Calculated properties

Task: estimate the r2SCAN ΔSCF on r2SCAN+rVV10 geometries result for a surface O atom (bonded to 3 Hf, and to Cl of the adsorbate; 0.5 Å below the adsorbate-free surface's top heavy atom) beside intact adsorbed ClF3 on bare (-111) surface of monoclinic HfO2 (coverage 0.76 per nm²) (remark: its lab check passed, but had no case like this; at best metastable, as a reacted form is lower).
Answer: BE(O 1s) relative to E_vac of the surface prior to adsorption (single-line experimental calibration) 536.27 eV, O 1s relative binding energy (substrate line set to zero) 0.79 eV, O 1s initial-state shift vs. the substrate line 0.97 eV and O 1s core-level shift from the substrate line (final-state part only) -0.18 eV

Q: What does HSE06 ΔSCF on r2SCAN+rVV10 geometries give for a surface O atom (bonded to Si, and to Ga of the adsorbate; accepting an H bond from O; 0.1 Å below the adsorbate-free surface's top heavy atom) beside reacted Ga(NEt2)3 (turned into C12H31GaN3 (with H from the slab, on O)) on α-cristobalite SiO2(101) with 4.9 single silanols per nm² (coverage 0.61 per nm²) (remark: its lab check passed, but had no case like this; other products may be lower)?
A: The BE(O 1s) relative to E_vac of the surface prior to adsorption (single-line experimental calibration) is 536.59 eV and the O 1s relative binding energy (substrate line set to zero) is -1.37 eV.

Q: What does PBEsol ΔSCF on r2SCAN+rVV10 geometries give for an O atom (in CH3O; bonded to C, and to Ga of the surface; accepting an H bond from O) of the adsorbed product of the step OH* + MeOH → OMe* + H2O on hydroxylated β-Ga2O3(010), with 5.8 terminal OH and 5.8 bridging OH per nm² (coverage 0.73 per nm²) (remark: its lab check passed, but had no case like this; the product may have lower forms)?
A: The BE(O 1s) relative to E_vac of the surface prior to adsorption (single-line experimental calibration) is 536.29 eV and the O 1s relative binding energy (substrate line set to zero) is 0.52 eV.

Task: estimate the r2SCAN ΔSCF on r2SCAN+rVV10 geometries result for a surface O atom (bonded to H and Zn; accepting an H bond from O; 0.6 Å above the adsorbate-free surface's top heavy atom) beside intact adsorbed SiMe3(NMe2) on hydroxylated wurtzite ZnO(0001), with 5.6 bridging OH per nm² (coverage 0.92 per nm²) (remark: its lab check passed, but had no case like this; the slab has an unscreened polarization field; the slab's own field lowers the top's lines by roughly 0.2 eV against the substrate's; a bond of the surface opens).
Answer: BE(O 1s) relative to E_vac of the surface prior to adsorption (single-line experimental calibration) 533.66 eV, O 1s relative binding energy (substrate line set to zero) 0.38 eV and O 1s initial-state shift vs. the substrate line -0.74 eV

Task: estimate the r2SCAN ΔSCF on r2SCAN+rVV10 geometries result for an O atom (in C4H10AlO; bonded to C and Al; accepting an H bond from N) of the adsorbed product of the step N-H* + AlMe2(OiPr) → N-AlMe(OiPr)* + CH4 on TiN(111), with a full layer of NH in the places of the next N (coverage 1.08 per nm²) (remark: its lab check passed, but had no case like this; an idealized termination; the product may have lower forms; the hole is probably overscreened in this small cell).
Answer: O 1s core-level binding energy relative to EF (calibrated against one experimental peak) 531.53 eV

Q: What does r2SCAN ΔSCF on r2SCAN+rVV10 geometries give for an O atom (bonded to C and Si, and to Al of the surface) of intact adsorbed SiPh(OMe)3 on amorphous Al2O3 with 7.2 OH groups/nm² (coverage 0.45 per nm²) (remark: its lab check passed, but had no case like this; one small patch, and a learned potential made the glass; the surface is metastable, as it has a lower form)?
A: The BE(O 1s) relative to E_vac of the surface prior to adsorption (single-line experimental calibration) is 538.75 eV, the O 1s relative binding energy (substrate line set to zero) is 2.72 eV, the O 1s initial-state shift vs. the substrate line is 2.40 eV and the O 1s core-level shift from the substrate line (final-state part only) is 0.32 eV.